Computed values

RuTiGe (space group P63/mmc, no. 194)
functional: LDA
V/N: 14.0 Å³/atom

TiSi4C5 (space group P3m1, no. 156)
functional: r2SCAN+D3(BJ)
lowest q = 0 optical phonon frequency ν_opt (minus sign if imaginary): 97.28 cm^-1
orientationally averaged electronic relative permittivity ε_r,∞: 8.618
polarization-averaged long-wavelength refractive index: 2.936